DFT results

With rVV10, we obtain for a sheet of MgZnBi (C2/m) (1 layer) a DOS within ~0.2 eV of EF of 0.216 states/eV per atom. Calculations on LaO3 (Cmcm) with r²SCAN yield a DOS within ~0.2 eV of EF of 0.158 states/eV per atom. With HSE06, we obtain for a Ge5 Y2(100) slab (Pmmn) (7.8 Å film) (remark: doubtful) a DOS within ~0.2 eV of EF of 0.233 states/eV per atom. With optB88-vdW, we obtain for the (10-10) surface of Sc3Pt2Ga3 (P-62m) (6.1 Å film) (remark: doubtful) a DOS within ~0.2 eV of EF of 0.747 states/eV per atom.